DFT results

| compound | case | functional | remark | result |
|---|---|---|---|---|
| gaseous TaH2F2⁻ | singlet, anion of: difluorodihydridotantalum | ωB97X-D3(BJ) | a ground state's spin is unsure | Ta-H distance (center to ligand) 1.818 Å; Ta-F distance (center to ligand) 1.917 Å; F-Ta-F angle 167 degrees; smallest F-Ta-H angle 92 degrees; largest F-Ta-H angle 93 degrees; H-Ta-H angle 134 degrees |
| gaseous TaHF⁺ | triplet, cation of: fluorohydridotantalum | ωB97X-D3(BJ) | - | Ta-H distance 1.730 Å; Ta-F distance 1.786 Å; F-Ta-H angle 107 degrees |
| the gas-phase ligand exchange Ta(CH3)3Cl2 + AlH3 → TaH(CH3)2Cl2 + AlH2(CH3) | - | ωB97X-D3(BJ) | - | Ta-H distance (new bond in the first product) 1.75 Å; Ta-H Mayer bond order (new bond in the first product) 0.98; Hirshfeld charge on the Ta in the first product 0.63 e; Al-C distance (new bond in the second product) 1.95 Å; Al-C Mayer bond order (new bond in the second product) 1.07; Hirshfeld charge on the Al in the second product 0.52 e |
| gaseous TaHF3 | name: trifluorohydridotantalum | ωB97X-D3(BJ) | - | Ta-H distance 1.756 Å; shortest Ta-F distance (center to ligand) 1.869 Å; longest Ta-F distance (center to ligand) 1.880 Å; smallest F-Ta-F angle 104 degrees; largest F-Ta-F angle 139 degrees; smallest F-Ta-H angle 94 degrees |
| gaseous TaHCl4⁻ | doublet, anion of: tetrachlorohydridotantalum | ωB97X-D3(BJ) | - | Ta-H distance 1.752 Å; shortest Ta-Cl distance (center to ligand) 2.338 Å; longest Ta-Cl distance (center to ligand) 2.412 Å; smallest Cl-Ta-Cl angle 90 degrees; largest Cl-Ta-Cl angle 177 degrees; smallest Cl-Ta-H angle 89 degrees |
| gaseous TaH2F | name: fluorodihydridotantalum | ωB97X-D3(BJ) | - | Ta-H distance (center to ligand) 1.792 Å; Ta-F distance 1.858 Å; F-Ta-H angle 122 degrees; H-Ta-H angle 117 degrees |
| gaseous TaH⁻ | quartet, anion of: tantalum monohydride | ωB97X-D3(BJ) | - | Ta-H distance 1.869 Å |
| gas-phase ligand-exchange reaction TaCl5 + AlH3 → TaHCl4 + AlH2Cl | - | ωB97X-D3(BJ) | - | Ta-H distance (new bond in the first product) 1.73 Å; Ta-H Mayer bond order (new bond in the first product) 0.96; Hirshfeld charge on the Ta in the first product 0.58 e; Al-Cl distance (new bond in the second product) 2.10 Å; Al-Cl Mayer bond order (new bond in the second product) 1.18; Hirshfeld charge on the Al in the second product 0.52 e |
| the gas-phase ligand exchange TaBr5 + SiH2Cl2 → TaHBr4 + SiHBrCl2 | - | ωB97X-D3(BJ) | - | Ta-H distance (new bond in the first product) 1.72 Å; Ta-H Mayer bond order (new bond in the first product) 0.95; Hirshfeld charge on the Ta in the first product 0.47 e; Si-Br distance (new bond in the second product) 2.19 Å; Si-Br Mayer bond order (new bond in the second product) 1.21; Hirshfeld charge on the Si in the second product 0.33 e |
| gaseous TaHF3⁻ | singlet, anion of: trifluorohydridotantalum | ωB97X-D3(BJ) | - | Ta-H distance 1.844 Å; shortest Ta-F distance (center to ligand) 1.914 Å; longest Ta-F distance (center to ligand) 1.935 Å; smallest F-Ta-F angle 94 degrees; largest F-Ta-F angle 169 degrees; smallest F-Ta-H angle 88 degrees |
| gaseous TaH2Cl | name: chlorodihydridotantalum | ωB97X-D3(BJ) | - | Ta-H distance (center to ligand) 1.786 Å; Ta-Cl distance 2.277 Å; Cl-Ta-H angle 123 degrees; H-Ta-H angle 114 degrees |
| gaseous TaH2F⁻ | quartet, anion of: fluorodihydridotantalum | ωB97X-D3(BJ) | a ground state's spin is unsure | Ta-H distance (center to ligand) 1.841 Å; Ta-F distance 1.937 Å; F-Ta-H angle 116 degrees; H-Ta-H angle 105 degrees |